Calculated properties

r2SCAN meta-GGA run on amorphous indium zinc oxide with an atomic In:Zn ratio of 1:3, O atom (bonded to 3 In and 1 Zn; 3.42 Å from the defect) at an O vacancy holding one H (charge +1; as H on metal; the missing O was bonded to 2 In and 2 Zn; nearest metals Zn at 1.8 Å, In at 2.2 Å, In at 2.4 Å, Zn at 2.6 Å and Zn at 3.0 Å) (remark: not checked against measurements; a learned potential made the glass; without the cell's charged background, about 0.2 eV higher per unit of positive charge; with the core hole its sign may differ) finished: initial-state O 1s binding-energy shift (relative to its element's mean in the defect-free film) = 0.44 eV, initial-state O 1s binding-energy shift (relative to the same atom without the defect) = 0.26 eV
binary-encounter-Bethe (BEB) theory on Hartree-Fock orbitals with an ωB97M-V threshold run on gaseous YCl3(C2H4), name: trichloro(ethylene)yttrium (remark: not checked against measurements; Hartree-Fock's electronic state may differ from DFT's) finished: peak total electron-impact ionization cross section = 17.7 Å², electron energy at the peak of the ionization cross section = 72 eV